First-principles data

When a single In atom adsorbed on Mo(100) is calculated with RPBE (remark: the same calculation in r2SCAN+rVV10 missed its lab check on metal adatoms), the adsorption energy relative to the free atom (negative = bound) is -3.013 eV. When a single Zr atom adsorbed on Ta(100) is calculated with RPBE (remark: the same calculation in r2SCAN+rVV10 missed its lab check on metal adatoms; functionals disagree on its spin), the adsorption energy relative to the free atom (negative = bound) is -5.186 eV.